Computed values

* tetragonal HfTa2C3 (I4/mmm, No. 139), under uniaxial strain of +1.6% in the [100] direction: PBEsol mean atomic volume 11.4 A^3/atom
* orthorhombic Ti3Al5 (Pmmm, No. 47), (001) in-plane biaxial strain of +1.5%: EAM (force field) ΔE vs. the undeformed cell 3.674 meV per atom, average in-plane stress (tensile positive) 2.251 GPa
* orthorhombic HfZrC2 (Imma, No. 74): PBEsol D_calc 9.771 g/cc, mean NN distance 2.314 angstrom, cell length a 6.561 angstrom, b lattice parameter 9.278 angstrom, length of lattice vector c 6.560 angstrom
* hexagonal WMo3N4 (P63mc, No. 186): PBE calculated bandgap energy 0.00 eV
* Nd2MnO4 (I4/mmm): SevenNet-0 (machine-learned potential) (remark: doubtful: it relaxed to a cell whose proportions differ from the given one's by over 8%) second-order elastic constant C44 26.26 GPa, VRH Poisson's ratio 0.326, longitudinal sound speed in the polycrystalline material 5.269 km s⁻¹, transverse wave speed c_T in a polycrystalline solid 2.675 km s⁻¹, Debye temperature Θ_D from the average sound velocity 366.4 K
* clinopyroxene calcium magnesium metasilicate: LDA minimum first-shell distance around Ca 2.311 angstrom, maximum distance from Ca to its first-shell neighbors 2.653 angstrom
* AuPZr2O6 (P4/mmm): MACE-MPA-0 (machine-learned potential) ΔH_f -1.67 eV per atom
* trigonal HfSi3O8 (P3m1, No. 156): HSE06 calculated bandgap energy 6.05 eV
* tetragonal SRO (I4/mcm, No. 140), (001) in-plane biaxial strain of -0.8%: MACE-MPA-0 (machine-learned potential) ΔE vs. the undeformed cell 0.871 meV per atom, average in-plane stress (tensile positive) -1.402 GPa
* Hf4S7Se (Pm): PBE+D3(BJ) mean bond length between the Hf site and its 6 nearest neighbours 2.553 angstrom
* HfTi2Nb3N6 (C2/m), +2% uniaxial strain along [001]: SevenNet-0 (machine-learned potential) mean atomic volume 10.8 A^3/atom
* trigonal In4Se3S (P3m1, No. 156): PBE+D3 mean atomic volume 29.7 A^3/atom